First-principles data

Compound; Space group; Case; Functional; Remark; Result
Cs3VTe3Se; Pnma; -; r²SCAN+rVV10; -; formation energy -1.07 eV/atom
Zr2ON2; Ibca; -; HSE06; -; calculated least direct gap 2.89 eV
Na5RhTi2Se8; C2/m; -; HSE06; -; calculated band gap 0.67 eV
FeAu7; Fm-3m; -; r²SCAN; -; "largest atomic moment 3.25 μB; magnetisation 0.00 T; size of the spin polarisation at Fermi level 0.00 %; lead of parallel spins over the best other order -19 meV per magnetic atom"
ZnInSbTe; Cc; -; HSE06; -; calculated least direct gap 1.08 eV
GeN2S2O8F6; P21/c; -; HSE06; -; calculated band gap 3.80 eV
GdNiO3; Pnma; gap: HSE06, wavelength: 633, thickness: 200; an independent-particle absorption spectrum (r²SCAN+U, shifted to HSE06's gap); -; "calculated height of the onset of absorption above the band gap 0.30 eV; refractive index at 633 nm 2.34; birefringence at 633 nm 0.184"
W2RuB12; Immm; -; SCAN; -; formation energy -0.05 eV/atom
Y3Cu3O8; P21; -; r²SCAN; -; calculated band gap 0.44 eV
Rb2Pb2O3; I213; -; HSE06; -; "calculated least direct gap 2.61 eV; calculated band gap with spin-orbit coupling 1.93 eV; density 6.11 g/cm³; energy above competing phases -59 meV/atom"
La2Th3Sn3B; P63/mcm; -; r²SCAN; -; volume 29.4 Å³/atom
TlBiSe2; R-3m; -; HSE06 with spin-orbit coupling; -; "band gap by HSE06 with spin-orbit coupling 0.14 eV; inversion energy by HSE06 (negative if inverted) -0.14 eV; topological band gap by HSE06 0.14 eV"
Zr4O5N2; Cc; -; r²SCAN; -; "shear modulus 103 GPa; Young's modulus 265 GPa"
Li2Ca6Sc4O11; P-3m1; -; r²SCAN; the magnetic order is undecided; net magnetic moment 0.04 μB/atom
Pb5Ti5O14 (101) surface; P1; -; r²SCAN+U; -; surface energy 0.78 J/m2
ScSnSe3; R-3; -; r²SCAN+rVV10; -; volume 26.3 Å³/atom
ilmenite NaNbO3; -; -; r²SCAN; -; "shear modulus 44 GPa; Young's modulus 112 GPa"
HfI2; P63/mmc; (10-15) surface; r²SCAN+rVV10; -; surface energy 0.25 J/m2
Ba4YBi2SbO12; P4/mmm; -; the Bethe-Salpeter equation (on r²SCAN's bands, from G0W0's gap); -; calculated photon energy of the first bright exciton (counted from G0W0's gap) 2.14 eV
ErGa; Cmcm; -; r²SCAN+rVV10; -; formation energy -0.76 eV/atom
Hf2BeB; Amm2; -; PBEsol; -; "density 11.33 g/cm³; energy above competing phases 60 meV/atom; states at Fermi level 0.84 per eV per atom"
Sr4AgHgSnSb (100) surface; P4/mmm; -; r²SCAN; -; surface energy 0.58 J/m2
Sr3WO6; I41; NSP calculation; r²SCAN+U; -; formation energy -2.97 eV/atom
CrTiNbO6; P3; -; r²SCAN; -; "largest atomic moment 2.33 μB; magnetisation 0.00 T; lead of parallel spins over the best other order -3 meV per magnetic atom"